Calculated properties

Task: estimate the r²SCAN result for Mn substituted at Sc sites of the Al3Sc(111)/3C-SiC(111) coincidence interface, Si-terminated on the 3C-SiC side (substituting on the most open Sc site, one solute atom per 1.16 nm², matched at 4:13 surface cells, rotated by 13.9°, SiC strained by 4.1% and 4.1%) (remark: not checked against measurements; an idealized interface, with no sites tried inside the SiC).
Answer: segregation energy E_seg (zero: solute substituting in bulk Al3Sc, negative: bound) -0.26 eV

Task: estimate the r²SCAN result for scandium substituting for aluminum at the coincidence interface of Al3Sc(111) with N-terminated wurtzite-type AlN(000-1) (substituting on the most open Al site, one antisite atom per 1.16 nm², matched at 4:13 surface cells, rotated by 13.9°, AlN strained by 3.2% and 3.2%) (remark: not checked against measurements; an idealized interface, with no sites tried inside the AlN).
Answer: segregation energy E_seg (zero: solute substituting in bulk Al3Sc, negative: bound) -1.58 eV